Computed values

harmonic transition-state theory on RPBE//rev-vdW-DF2 gives the reaction Al(CH3CH(CH2)CH3)2(Cp)* → Al(CH3CH(CH2)CH3)2* + (Cp)* on Al/Cu-terminated θ-CuAl2(101) (remark: only an estimate, as no saddle converged) a log10 kb (s⁻¹ per site, unit coverages) at 300 °C of 6.7 and a reactive sticking coefficient at 300 °C (log10) of -11.7. r2SCAN+rVV10 gives Pbcn-phase Hf0.75Zr0.25O2 with Ba substituting 3.12% of the cations, compensated by O vacancies at 1.56% of O sites (zero pressure, one Hf23Zr8BaO63 SQS) an effective coordination number of barium of 6.2, a mean bond length at Ba sites of 2.596 Å, an effective coordination number of hafnium of 5.8, a mean bond length at Hf sites of 2.079 Å, an effective coordination number of zirconium of 5.6 and a mean bond length at Zr sites of 2.091 Å. GGA-PBEsol predicts that randomly placed Cl atoms on Mo sites in Mo3Si (Pm-3n) (6.2 per 100 lattice sites, or 8% of the Mo sites) (remark: many defects may have changed form on relaxing) has a ρ of 8.64 g cm⁻³ and a (V − V_perfect)/V_perfect at equal number of lattice sites (uncertainty ≥ 0.5 pp) of 1.4 %. r²SCAN gives Li substituting for Ga neighboring Ca substituting for Ga in monoclinic Ga2O3 (-1 charge state, on two gallium sites, the first with 4 oxygen neighbors at 1.84–1.87 Å, the second with 6 at 1.94–2.07 Å) an O Bader charge averaged over 2 atoms located 3.4 Å from the center of the defect of -1.33 e, an atoms-in-molecules (AIM) charge of one oxygen atom 4.0 Å from the defect's center of -1.31 e, an atoms-in-molecules (AIM) charge of one gallium atom 4.1 Å from the defect's center of 1.99 e, an O Bader charge averaged over 2 atoms located 4.1 Å from the center of the defect of -1.31 e and an atoms-in-molecules (AIM) charge of one oxygen atom 4.6 Å from the defect's center of -1.31 e. ωB97X-D3(BJ) predicts that gaseous Ta(CH3)4Br has a permanent dipole moment of 1.94 D. DD-PBE0 on HSE06 geometries predicts that Cr substituting for La in A-La2O3 (charge -2, spin 5/2, about C1 symmetry, nucleus: La with 7 O at 2.39 to 2.76 Å, 5.4 Å from the atom with the most spin) (remark: hardly checked against measurements for such a metal; this charge is never the stable one; the ground state is unsure; the isotropic part lacks core polarization) has an isotropic part of the ¹³⁹La hyperfine tensor of 2.49 MHz and a b(¹³⁹La) (A∥ = a_iso + 2b) of 0.27 MHz. r²SCAN gives an In atom (with a share of the trapped electrons; neighbours O at 2.15, 2.20, 2.24, 2.27 and 2.44 Å; nearest metal In at 2.93 Å; 1.95 Å from the defect) at an O vacancy (charge 0; the missing O was bonded to 3 In and 1 Zn; nearest metals In at 2.0 Å, In at 2.1 Å, Zn at 2.5 Å, In at 2.7 Å and Zn at 2.9 Å) in non-crystalline In–Ga–Zn oxide with [In]:[Ga]:[Zn] = 3:1:1 (remark: not checked against measurements; a learned potential made the glass; it may ionize in a larger cell; with the core hole its sign may differ) an initial-state chemical shift of the In 1s binding energy from its mean in the defect-free film of 0.18 eV and an initial-state In 1s core-level binding energy shift relative to the same atom in the defect-free structure of 0.27 eV. GGA-PBEsol predicts that orthorhombic antipolar HfO2 (space group No. 61, Pbca) containing yttrium on 6.25% and tantalum on 6.25% of its cation sites (polar-phase (001) in-plane lattice, ε∥ = +2%, this phase in its lowest-energy epitaxial orientation, single quasirandom Hf28Y2Ta2O64 supercell) (remark: not checked against measurements) has a smallest pseudocubic lattice constant of 4.925 Å, a pseudocubic lattice parameter bpc, with apc ≤ bpc ≤ cpc of 5.130 Å and a longest cell edge in the pseudocubic setting of 5.340 Å. r²SCAN predicts that the (100) surface of AlP (F-43m) (19.2 Å slab, relaxed in the 1×1 cell, cut between atomic planes 1.37 Å apart, with Al outermost on one side and P on the other, on the side cut with P outermost, for the Al atom 1.28 Å below the outermost atom) (remark: may depend on the slab's thickness) has an atomic displacement along the outward surface normal from the bulk-truncated position of 0.01 Å, a displacement parallel to the surface from the ideal bulk site of 0.01 Å, a net Bader charge of 2.10 e, a minimum Al-P distance of 2.347 Å and an on-site magnetic moment m of 0.01 μ_B. r²SCAN predicts that InSb (F-43m) with Si on 6.25% of the Sb sites (9.0×10²⁰ cm⁻³) (periodic array of neutral dopants, at the undoped r2SCAN+rVV10 lattice, no spin-orbit coupling) (remark: the same calculation in HSE06 missed its lab check) has a rigid-band blue shift of the absorption edge of the undoped host at the same hole density of 0.615 eV, an optical effective mass of the undoped host at the same hole concentration in the rigid-band approximation of 0.400 m_0 and an unscreened ħω_p (undoped host, rigid bands, same hole concentration) of 1.76 eV. r2SCAN+rVV10 gives a single Bi adatom on Zn(0001) (remark: this method missed its lab check on metal adatoms) an energy change on adsorbing an isolated atom on the surface (negative if bound) of -1.958 eV. HSE predicts that Au on Si's site with added H near the interface of SiO2 on Si0.75Ge0.25(001) strained to Si (3.6 Å into the Si0.75Ge0.25 from interface 1) (remark: one site in one model) has a net spin magnetic moment in charge state -2 of 0.00 μ_B.